Simulation summary

CaWMnP2 (I-4m2), +2% uniaxial strain along [100], other dimensions held; PBEsol+DMFT; calculated bandgap: 0.00 eV
MgSiO3 post-perovskite (Cmcm), at 4.5 GPa; LC-ωPBE; calculated bandgap: 13.46 eV; vs lab value: MgSiO3 (enstatite, Pbca) at ambient pressure: band gap = 8.8 eV (300 K, normal-incidence specular reflectance)
CoRu₃NbTi₃ (P4mm); HSE06; calculated bandgap: 0.00 eV
V₂NbSi (Ama2); HSE06; calculated bandgap: 0.00 eV
Al₅PtNiCo₂Ru (Amm2); r2SCAN; calculated bandgap: 0.00 eV
PbFe₇ (I4/mmm); HSE03; calculated bandgap: 0.00 eV
NiCo₃Ti₂SiGe₃ (P1), under uniaxial strain of +1% in the [100] direction; HSE06; calculated bandgap: 0.00 eV
ZnIn2GeO6 (R3), -2.4% uniaxial strain along [0001], other dimensions held; evGW0@r2SCAN; calculated bandgap: 3.63 eV
VSi2C3 (Cmc21), Cmc21 order with 33% unlike pairs; PBEsol; calculated bandgap: 0.00 eV
LaNiO2 (P4/mmm), +2.4% uniaxial strain along [001]; r2SCAN; calculated bandgap: 0.00 eV
Zn₂Sb₂O₇ (C2/m), uniaxially strained by +2.4% along [001], zero transverse strain; PBEsol; calculated bandgap: 1.39 eV
CuNiCo₂ (P2₁/m), under uniaxial strain of -1.5% in the [100] direction; HSE06; calculated bandgap: 0.00 eV
ZnCu₂GeS₂Te₂ (C2); HSE06; calculated bandgap: 1.09 eV
La₂SeH₄ (R3̄m); r2SCAN; calculated bandgap: 2.52 eV
ZnHg₃Mg₂S₆ (P3m1), under an applied pressure of 2 GPa; HSE06; calculated bandgap: 1.55 eV
VMnO₄ (Pmc2₁); r2SCAN-L; calculated bandgap: 0.00 eV
AlAu₂Pd₃ (Cmmm); PBEsol; calculated bandgap: 0.00 eV
HgSnPb₃Te₅ (R3m); HSE12; calculated bandgap: 0.52 eV
VCo3Ge3Si (R3); MGGAC; calculated bandgap: 0.00 eV
SnMgO₃ (P4mm); GW (G₀W₀@PBE); calculated bandgap: 2.61 eV; vs lab value: SnMgO3 (phase not stated): optical gap = 3.38 eV (film, direct allowed, spray-deposited from 1:1 Mg:Sn solution, annealed at 500 C, Tauc plot)
Co2N (P42/mnm); HSE06; calculated bandgap: 0.00 eV
Mg₄SrGe₃ (P4/mmm); PBEsol+D3(BJ); calculated bandgap: 0.00 eV
AlIr₂Ta₂ (P4/mbm); PBEsol; calculated bandgap: 0.00 eV
C8H9NTe (P-1); HISS; calculated bandgap: 2.82 eV